## one Ru atom on free-standing graphene with a single C vacancy, at 2% biaxial tension, at the transition state for passing through
r2SCAN+rVV10 results
remark: the spin state depends on the k-mesh
Hirshfeld moment on Ru: 0.88 μB
total magnetic moment: 1 μB